Simulation summary

Within r²SCAN+D3(BJ)+SOC, GaZn2Ti3 [P4/mmm] is found to have a density of states within about 0.2 eV of the Fermi level of 0.910 states/eV per atom.

double perovskite InOsCa2O6 was studied in r²SCAN+D3(BJ)-ATM (remark: not the ground state), where its largest spin moment on one atom equals 1.627 μB.

Within DFT-PBEsol, a (11-20) film of KCuCl2 (about 10 Å thick (on the ordered crystal's own axes), with Rb for the outermost K) is found to have an ionization energy of 5.09 eV.

Within DFT-HSE06, Ru4Y2BCP2 [C2/m] (remark: doubtful: it includes the strain energy of another functional's geometry) is found to have a formation energy of -0.86 eV per atom.

Within mBEEF, Cu4Ag3 (11-20) [R-3m] (6.8 Å thin film) (remark: doubtful: the k-mesh, or the interpolation on it, may be too coarse) is found to have a density of states within about 0.2 eV of the Fermi level of 0.333 states/eV per atom.

Within PET-OMAD-S (machine-learned potential), CdZnLi2Rb2Se4 [C222] is found to have a volume of 24.8 Å³ per atom.

Mo2TaTi (010) [Cmcm] (8.9 Å thin film) was studied in SOGGA, where its work function equals 4.60 eV.

Within DFT-PBEsol, a substitutional lead impurity at the indium site (Pb_In) (site 1 of 8) in ordered InP0.75Sb0.25 [P1] (1 of 16 replaced) is found to have a substitution energy of 1.17 eV.

Within DFT-HSE06, ordered InP0.25As0.75 (100) [Pmn21] (10.7 Å thin film) is found to have an electron affinity of 3.94 eV.

Within DFT-r2SCAN, a neutral antimony vacancy (V_Sb) (site 1 of 2) in YLa5Sb6 [C2/m] (supercell size: 36 atoms) is found to have a mean outward shift of the defect site's first shell of neighbours of 0.076 Å and a largest shift of a host atom of 0.148 Å.

A (10-10)-oriented surface of cesium magnesium iodide (CsMgI3) [P63/mmc] (21.1 Å thin film) was studied in r²SCAN+D4, where its electron affinity equals 1.65 eV.

A substitutional sulfur impurity at the oxygen site (S_O) in K2H2MnOF5 [P21/m] (1 of 4 replaced) was studied in HSEsol (remark: not the ground state), where its calculated widest gap near the Fermi level equals 3.181 eV, its calculated gap between filled and empty levels equals 3.181 eV, its net spin moment of the cell equals 16 μB and its largest spin moment on one atom equals 3.443 μB.

Within HSE03, AuLaS2 (010) [C2/m] (4.6 Å thin film) is found to have an ionization energy of 6.12 eV.

C6NH6Br3 [P21/m] was studied in r²SCAN+D3(BJ), where its lattice constant a equals 8.306 Å, its lattice constant b equals 6.500 Å, its lattice constant c equals 8.471 Å and its β of the conventional cell equals 106.7 °.

Within DFT-PBEsol, Nb3TaC5 [Cm] is found to have a calculated band gap of 0.00 eV.

The (001) surface of B-Ta2O5 [C2/c] (5.4 Å film) was studied in DFT-HSE06, where its electron affinity equals 4.52 eV. Experimentally, Ta2O5 (phase not stated) has an electron affinity of 3.3 eV.

Within r²SCAN+SOC, HgZn2Te3 [Cc] is found to have an electron effective mass of 0.06 electron masses.

The (110) surface of Sc2RuBi [P4/mmm] (9.2 Å film) was studied in DFT-r2SCAN, where its surface energy equals 1.23 J/m².

A neutral antimony vacancy (V_Sb) (site 3 of 5) in Sb10Se3 [R-3m] (Sb-rich limit, 52-atom supercell) was studied in vdW-DF-cx (remark: doubtful: it includes the strain energy of another functional's geometry), where its formation energy equals 2.04 eV.

TaCo2Al [Fm-3m] was studied in DFT-PBEsol, where its volume equals 12.8 Å³ per atom.

Within DFT-r2SCAN, neutral tantalum on the aluminum site (Ta_Al) in TaTiAlO6 [P42nm] (supercell size: 36 atoms) is found to have a calculated widest gap near the Fermi level of 2.240 eV and a calculated gap between filled and empty levels of 0.185 eV.

Within DFT-r2SCAN, neutral tin on the titanium site (Sn_Ti) in TiSnF6 [C2/c] (48-atom host supercell, chemical potentials taken from the elemental phases) is found to have a formation energy of 4.81 eV.

Within DFT (LDA), Ti4NO [I41md] is found to have a density of states within about 0.4 eV of the Fermi level of 0.570 states/eV per atom.

Within HISS, ordered Hf0.5Zr0.5Ir3 [P4/mmm] is found to have a density of states within about 0.4 eV of the Fermi level of 0.432 states/eV per atom.

The (110) surface of Pd4CuIn [C2/m] (10.4 Å film) was studied in v2-sregTM, where its density of states within about 0.2 eV of the Fermi level equals 0.494 states/eV per atom.

Ga3PtSr3Ge2 [P-62m] was studied in MACE-MPA-0 (machine-learned potential), where its shear modulus (Hill average) equals 21.93 GPa, its Young's modulus (Hill average) equals 57.17 GPa, its elastic constant C11 equals 61.97 GPa, its elastic constant C12 equals 38.97 GPa, its elastic constant C13 equals 34.77 GPa and its elastic constant C33 equals 103.2 GPa.

InCu2Ba (10-10) [P63/mmc] (11.7 Å thin film) was studied in DFT-r2SCAN, where its work function equals 2.70 eV.

Within DFT-HSE06, In4Au3AgO8 [R-3m] is found to have an electron effective mass of 0.46 electron masses.

A neutral palladium vacancy (V_Pd) (site 5 of 5) in In3AuPd12 [P4/mmm] (32-atom host supercell, chemical potentials taken from the elemental phases) was studied in DFT-r2SCAN, where its formation energy equals 1.08 eV.

Within DFT-HSE06, RuZrBa2O6 [Fm-3m] is found to have a largest spin moment on one atom of 1.550 μB.

Within r²SCAN+SOC, WZr2Si2 (100) [P4/mbm] (13.3 Å thin film) is found to have a work function of 3.89 eV.

Within PET-OMAD-S (machine-learned potential), WTa8 [I4/mmm] is found to have an elastic constant C44 of 32.86 GPa, a Poisson's ratio (Hill average) of 0.422, a longitudinal speed of sound in a polycrystal of 3.598 km/s, a transverse speed of sound in a polycrystal of 1.321 km/s and an elastic Debye temperature of 172.3 K.